Calculated properties

r2SCAN+rVV10 run on RaAgBiTe3 [Cmcm], neutral Ra vacancy finished: net magnetic moment of the vacancy supercell relative to the pristine supercell = 0.00 μ_B
DFT (r2SCAN) run on LaMoN₃ [R3c], neutral Va_N finished: net magnetic moment of the vacancy supercell relative to the pristine supercell = 0.97 μ_B
r2SCAN+rVV10 run on Ba₄As₂Te [I-42d], neutral Va_Te finished: net magnetic moment of the vacancy supercell relative to the pristine supercell = 0.00 μ_B
r2SCAN+rVV10 run on mixed-valence perovskite CsAuI₃, neutral Va_I finished: net magnetic moment of the vacancy supercell relative to the pristine supercell = 1 μ_B
DFT (r2SCAN) run on Ge₃B₇As₃N₇ [P3], neutral Va_N finished: net magnetic moment of the vacancy supercell relative to the pristine supercell = 0.00 μ_B
DFT (r2SCAN) run on Ag₄Mg₈ZnAl₃Te₁₆ [Pm], neutral Va_Mg finished: net magnetic moment of the vacancy supercell relative to the pristine supercell = 0.79 μ_B
r2SCAN+U run on K₂MnBAsO₆ [P2₁], neutral Va_O finished: net magnetic moment of the vacancy supercell relative to the pristine supercell = 0.00 μ_B
DFT (r2SCAN) run on iridium(VI) oxide [R-3c], neutral Va_O finished: net magnetic moment of the vacancy supercell relative to the pristine supercell = 0.00 μ_B
DFT (r2SCAN) run on perovskite-type YRh3B [Pm-3m], neutral Y vacancy finished: net magnetic moment of the vacancy supercell relative to the pristine supercell = -3.2 μ_B
DFT (r2SCAN) run on Ca₂WTeO₈ [I-4], neutral Va_O finished: net magnetic moment of the vacancy supercell relative to the pristine supercell = 0.00 μ_B
DFT (r2SCAN) run on Sr₂PaN₃ [C2/m], neutral Va_N finished: net magnetic moment of the vacancy supercell relative to the pristine supercell = 0.00 μ_B
r2SCAN+U run on FeGa(AsO₄)₂ [C2/m], neutral Va_O finished: net magnetic moment of the vacancy supercell relative to the pristine supercell = 0.00 μ_B
DFT (r2SCAN) run on Ti₈Mo₉Al₄₇ [Pmmm], neutral Va_Mo finished: net magnetic moment of the vacancy supercell relative to the pristine supercell = -1.38 μ_B
r2SCAN+rVV10 run on Ba4Sr12LaAsS16 [P-1], neutral S vacancy finished: net magnetic moment of the vacancy supercell relative to the pristine supercell = 0.02 μ_B
DFT (r2SCAN) run on AgInZrSe₂S₂ [Imma], neutral Va_Ag finished: net magnetic moment of the vacancy supercell relative to the pristine supercell = 0.00 μ_B
r2SCAN+rVV10 run on Ba₆Mg₂Sb₂Te₅ [R-3m], neutral Va_Te finished: net magnetic moment of the vacancy supercell relative to the pristine supercell = 1 μ_B
DFT (r2SCAN) run on Hf₂O(AsO₄)₂ [C2/m], neutral Va_O finished: net magnetic moment of the vacancy supercell relative to the pristine supercell = 0.00 μ_B
DFT (r2SCAN) run on AlTaN₂ [P6₃/mmc], neutral Va_N finished: net magnetic moment of the vacancy supercell relative to the pristine supercell = 1 μ_B
DFT (r2SCAN) run on YScN₂ [R-3m], neutral Va_Sc (remark: unsure) finished: net magnetic moment of the vacancy supercell relative to the pristine supercell = 0.00 μ_B
r2SCAN+rVV10 run on Sc₅ZrN₄ [P6₃/mmc], neutral Va_N finished: net magnetic moment of the vacancy supercell relative to the pristine supercell = 0.74 μ_B
r2SCAN+U run on LiMg2NiO4 [C2/m], neutral O vacancy finished: net magnetic moment of the vacancy supercell relative to the pristine supercell = 2 μ_B
DFT (r2SCAN) run on Ca₅Ag₂Bi [I4/mcm], neutral Va_Bi finished: net magnetic moment of the vacancy supercell relative to the pristine supercell = -1.27 μ_B
DFT (r2SCAN) run on FeNi2Rh [P4/mmm], neutral Fe vacancy finished: net magnetic moment of the vacancy supercell relative to the pristine supercell = -2.85 μ_B
hybrid DFT (HSE06) run on TiGeBAsO8 [P31], neutral O vacancy finished: net magnetic moment of the vacancy supercell relative to the pristine supercell = 0.00 μ_B